ωB97X-D3(BJ) run on gaseous HfCl3(hmds), name: (bis(trimethylsilyl)amido)trichlorohafnium finished: ∠(Cl–Hf–N)_max = 114 °